DFT-LDA gives a sheet of TaMoSe4 in Cm (4 layers) an electron work function of 5.72 eV.
DFT (PBE) predicts that the (100) face of monoclinic Hf₂Zr₂AuCu in C2/m (thickness t = 11.2 Å) has an electron work function of 3.98 eV.
WC predicts that the (101) surface of CoNiSi4 in P4/mmm (6.2 Å film) has an electron work function of 4.99 eV.
DFT (PBE) gives the (110) surface of NiIn4 in Ccce (5.6 Å film) an electron work function of 4.01 eV.
DFT (PBE) gives the (001) face of C49 TiSi₂ (thickness t = 3.6 Å) an electron work function of 4.32 eV. Measurements on TiSi2 (Fddd) find a work function of 3.95 eV.
DFT (PBE) gives a (001) thin film of MoAs (thickness ~10 Å, Fe replacing the outermost Mo atoms) an electron work function of 3.98 eV.
r2SCAN+rVV10 predicts that the (112̄0) face of rhombohedral Hf₂Zr₂C₃N in R3̄m (thickness t = 8.2 Å) has an electron work function of 3.50 eV.
r2SCAN meta-GGA gives the (110) face of tetragonal TaTe₄ in P4/mcc (thickness t = 18.4 Å) an electron work function of 3.92 eV.
PBE+D3(BJ) predicts that the (11-20) surface of GaAlSb2 in R3m (6.6 Å film) has an electron work function of 4.66 eV.
DFT (PBEsol) predicts that the (110) face of tetragonal NbRh in P4/mmm (thickness t = 6.0 Å) has an electron work function of 4.52 eV.
r2SCAN+rVV10 gives the (100) surface of anti-Ruddlesden–Popper Ca4As2O in I4/mmm (6.7 Å film) an electron work function of 3.28 eV.
r2SCAN meta-GGA gives the (100) face of monoclinic CoGe (thickness t = 11.4 Å) an electron work function of 4.51 eV.
DFT-LDA predicts that the (100) face of orthorhombic NiPdGe₂ in Pmn2₁ (thickness t = 8.8 Å) has an electron work function of 4.84 eV.
DFT (PBE) gives the (101̄0) face of trigonal MnZnTe₂ in P3̄m1 (thickness t = 14.2 Å) an electron work function of 4.83 eV.
r2SCAN meta-GGA predicts that the (001) surface of NbPS in Immm (12.0 Å film) has an electron work function of 5.29 eV.
DFT (PBEsol) predicts that the (101̄0) face of rhombohedral CoAl in R3̄m (thickness t = 5.4 Å) has an electron work function of 4.30 eV.